Formula, Symmetry, Functional, Remark, Result
CuNa3Rb2As2, No. 194, r2SCAN+rVV10, -, cell volume per atom 28.9 Å3/atom
Ni2Nb9S6, P-62m, DFT-r2SCAN, -, mean Bader charge on nickel atoms -1.43 e; mean Bader charge on niobium atoms 1.07 e; mean Bader charge on sulfur atoms -1.13 e
Cu6Ag6Sb4TeSe12, No. 217, r2SCAN+rVV10, -, enthalpy of formation -0.11 eV/atom
InSb2Se, No. 160, r2SCAN+rVV10, "metallic, and in good metals electrons carry most of the heat", B/G ratio 2.85; vl 2.91 km s⁻¹; shear sound velocity 1.42 km s⁻¹; Debye sound velocity vD 1.60 km s⁻¹; ΘD 155 K; amorphous limit of the lattice thermal conductivity 0.34 W/(m K)
Nb2SnTe4, No. 14, r2SCAN+rVV10, -, electric field gradient (EFG) Vzz at tin nuclei -33.7 ×10²¹ V/m²; Sn-site field-gradient asymmetry parameter 0.72
PbTlCaNa, No. 216, DFT-r2SCAN, -, real part of the dielectric function at 633 nm -18; absorptive part ε2 of the complex permittivity for 633 nm light 4.9
Zn3Au2Y3, No. 63, DFT-r2SCAN, -, imaginary part of the interband dielectric function at 0.5 eV 108; imaginary part of the interband dielectric function at 0.75 eV 65; imaginary part of the interband dielectric function at 1 eV 45; imaginary part of the interband dielectric function at 1.25 eV 33; imaginary part of the interband dielectric function at 1.5 eV 23; imaginary part of the interband dielectric function at 2 eV 9.7
manganese aluminium boride (Mn2AlB2), No. 127, DFT-r2SCAN, -, imaginary part of the interband dielectric function at 0.5 eV 29; imaginary part of the interband dielectric function at 0.75 eV 36; imaginary part of the interband dielectric function at 1 eV 27; imaginary part of the interband dielectric function at 1.25 eV 22; imaginary part of the interband dielectric function at 1.5 eV 23; imaginary part of the interband dielectric function at 2 eV 23
MgAgGe2O6, No. 15, DFT-r2SCAN, -, pressure coefficient of the band gap dE_g/dP -12.5 meV/GPa; calculated band-gap deformation potential dE_g/d ln V 1.10 eV; calculated direct-gap volume deformation potential aV 1.53 eV; logarithmic derivative of the magnetic moment with respect to volume 0.16; hydrostatic bulk modulus 88.0 GPa
InMgAg2Te4, No. 82, r2SCAN+rVV10, -, imaginary part of the interband dielectric function at 0.5 eV 12; imaginary part of the interband dielectric function at 0.75 eV 7.5; imaginary part of the interband dielectric function at 1 eV 3.4; imaginary part of the interband dielectric function at 1.25 eV 1.9; imaginary part of the interband dielectric function at 1.5 eV 0.96; imaginary part of the interband dielectric function at 2 eV 0.83
C5H6Cl2HgI2N2, No. 2, r2SCAN+rVV10, -, enthalpy of formation -0.12 eV/atom
GaBi2CaO6, No. 146, DFT-r2SCAN, -, in-plane (ab) electron effective mass 1.7 m0; electron effective mass along [001] 2.0 m0
In2CaAs2, No. 166, r2SCAN+rVV10, -, in-plane (ab) electron effective mass 0.092 m0; electron effective mass along [001] 0.039 m0
La2SbSe5, No. 55, r2SCAN+rVV10, -, unscreened plasma energy of the conduction electrons 2.05 eV; smallest principal value of unscreened ħω_p 1.18 eV; lowest plasmon excitation energy 16.19 eV; solar energy absorption of an opaque layer 64 %; visible light transmission (VLT) through a 10 nm film 35 %; energy width ΔE of the hyperbolic window 0.24 eV
Na2LiI3, Immm, r2SCAN+rVV10, -, mean Bader charge on sodium atoms 0.86 e; mean Bader charge on lithium atoms 0.92 e; mean Bader charge on iodine atoms -0.88 e
Pt3Cs2O8, No. 12, DFT-r2SCAN, -, average Bader volume of Cs 35.9 Å3; average Bader volume of Pt 12.9 Å3; average Bader volume of O 13.8 Å3